First-principles data

Task: estimate the r²SCAN result for NaPbF3 in Cmcm, #63.
Answer: net magnetization 0.00 μ_B/atom

Q: What does r²SCAN+rVV10 give for Na5LaSe4 in I-42d, #122?
A: The mean atomic volume is 24.7 Å³/atom.

Q: What does the RPA on the volume (on PBEsol's orbitals) give for CsNaZnO2 in C2/c, #15?
A: The RPA equilibrium volume is 16.65 Å³/atom.

Q: What does r²SCAN+rVV10 give for BaCaPb in Pnma, #62?
A: The formation enthalpy is -0.78 eV atom⁻¹.

Task: estimate the r²SCAN+rVV10 result for CsNaLa2O4 in P21.
Answer: mean atomic volume 19.0 Å³/atom

Q: What does LDA give for Hf9S in P-6m2 (compare: mixture)?
A: The volume in the local-density approximation is 20.12 Å³/atom and the LDA formation energy is -0.317 eV atom⁻¹.

Q: What does r²SCAN give for LiRhTl2 in P4/mmm (remark: the magnetic order is undecided)?
A: The net magnetization is 0.07 μ_B/atom.

Q: What does r²SCAN give for Be3PN in Imma?
A: The net magnetization is 0.00 μ_B/atom.

Q: What does PBE give for V2MnBC2 in Cmcm, #63 (non-spin-polarized)?
A: The crystallographic density Dx is 6.11 g/cc, the cohesive energy per atom is 6.59 eV atom⁻¹ and the density of states at the Fermi level is 0.73 per eV per atom.

Task: estimate the r²SCAN+U result for ZrVF6 in R-3, #148.
Answer: crystallographic density Dx 3.15 g/cc

Q: What does r²SCAN+rVV10 give for CsRbNb2O6 in Amm2?
A: The formation enthalpy is -2.70 eV atom⁻¹.

Q: What does r²SCAN give for Li2ThTc2O7 in I4/mmm?
A: The formation enthalpy is -2.31 eV atom⁻¹.

Q: What does r²SCAN+rVV10 give for Cs3PdSb in Cmcm?
A: The mean atomic volume is 44.5 Å³/atom.

Task: estimate the r²SCAN result for KZn4TlSb4 in Pmc21.
Answer: crystallographic density Dx 6.07 g/cc, energy above the lowest-energy combination of other phases 40 meV per atom, cohesive energy per atom 2.07 eV atom⁻¹ and density of states at the Fermi level 0.34 per eV per atom

Task: estimate the r²SCAN+rVV10 result for Si4BiAs3 in P-3m1, #164.
Answer: shear modulus 22 GPa and E 55 GPa

Q: What does r²SCAN give for SrLuCuS3 in Cmcm, #63?
A: The net magnetization is 0.00 μ_B/atom.

Task: estimate the r²SCAN result for YOsAl in Pnma, #62 (non-spin-polarized).
Answer: shear modulus 40 GPa and E 108 GPa

Q: What does r²SCAN+rVV10 give for Mn2Ga2S5 in P-3m1?
A: The net magnetization is 0.00 μ_B/atom.

Task: estimate the PBE result for Zr2ZnGa7 in P4mm, #99 (non-spin-polarized).
Answer: crystallographic density Dx 6.80 g/cc, cohesive energy per atom 3.55 eV atom⁻¹ and density of states at the Fermi level 0.33 per eV per atom

Q: What does r²SCAN give for NaBiO3 in Pnna, #52?
A: The formation enthalpy is -1.26 eV atom⁻¹.

Q: What does PBE give for LaP in P63/mmc, #194?
A: The crystallographic density Dx is 5.16 g/cc, the energy above the lowest-energy combination of other phases is 94 meV per atom, the cohesive energy per atom is 5.36 eV atom⁻¹ and the density of states at the Fermi level is 0.13 per eV per atom.
Experiment gives LaP (Fm-3m) a density of 5.157 g/cm³ (X-ray) and a cohesive energy of 1050 kJ/mol, or 5.441 eV per atom (heats of formation).

Q: What does PBE give for GdIr4Sn2 in I4/mcm, #140?
A: The crystallographic density Dx is 14.06 g/cc, the energy above the lowest-energy combination of other phases is 192 meV per atom, the cohesive energy per atom is 5.88 eV atom⁻¹ and the density of states at the Fermi level is 0.83 per eV per atom.

Q: What does PBE give for K4LiIO6 in C2/m?
A: The crystallographic density Dx is 3.28 g/cc and the cohesive energy per atom is 3.35 eV atom⁻¹.

Task: estimate the r²SCAN+rVV10 result for Cd3AsI3 in Cm, #8.
Answer: mean atomic volume 36.6 Å³/atom

Task: estimate the PBE result for Sc2BeSi2 in P4/mbm.
Answer: net magnetization 0.00 μ_B/atom

Task: estimate the r²SCAN result for MgAl2P2 in P63/mmc, #194.
Answer: mean atomic volume 19.5 Å³/atom

Q: What does PBE give for ordered CoTe1.5S7.5 in R3, #146?
A: The formation enthalpy is -0.06 eV atom⁻¹.

Task: estimate the r²SCAN+U+rVV10 result for VMoO5 in P4/n, #85.
Answer: formation enthalpy -2.13 eV atom⁻¹

Q: What does HSE06 give for Te2Cl in C2/m, #12?
A: The calculated smallest valence-to-conduction band separation at the same k-point is 1.71 eV.

Q: What does r²SCANh give for BiPdO2Br in I4mm?
A: The formation enthalpy is -0.80 eV atom⁻¹.

Q: What does r²SCAN give for SrAg2SiS4 in I-42m?
A: The crystallographic density Dx is 4.35 g/cc and the cohesive energy per atom is 4.02 eV atom⁻¹.
Experimentally, it has a density of 4.379 g/cm³ (tetragonal, X-ray density).

Task: estimate the PBE result for thenardite (Na2SO4) in Fddd, #70.
Answer: formation enthalpy -1.80 eV atom⁻¹
As measured, it has a formation enthalpy of -1384.5 kJ/mol, or -2.0499 eV/atom (298 K).